Formula & Symmetry & Case & Functional & Remark & net unpaired spin inside the atomic Voronoi polyhedron [electrons] \\
\hline
3C-SiC & F$\bar{4}$3m, No. 216 & magnesium replacing silicon, 3C polytype, charge +1, spin 3/2, about Td symmetry, nucleus: C with 4 Si at 1.88 to 1.89 Å, 5.97 Å from the atom with the most spin, mean of 12 alike & r2SCAN on HSE06 geometries & - & 0.013 \\
o-HfO$_2$ & Pca2$_1$, No. 29 & aluminum replacing hafnium complexed with a hydrogen interstitial defect, charge -1, spin 1/2, about C1 symmetry, nucleus: Hf with 7 O at 2.03 to 2.27 Å, 5.91 Å from the atom with the most spin & DD-PBE0 on HSE06 geometries & this charge is never the stable one; the electron may be partly the host's own & 0.004 \\